DFT results

Formula & Case & Method & Remark & 0 K thermochemical threshold energy [eV] \\
\hline
RuFCl⁺ + F + 2e⁻ channel in electron ionization of gaseous RuF2Cl & - & r2SCAN-D4//ωB97X-D3(BJ) & not checked against measurements & 13.49 \\
gas-phase ion-pair formation e⁻ + Hdmae → (CH3)2NCHCH2OH⁺ + H⁻ + e⁻ & parent molecule: 2-dimethylaminoethanol & ωB97M-V//ωB97X-D3(BJ) & not checked against measurements & 8.42 \\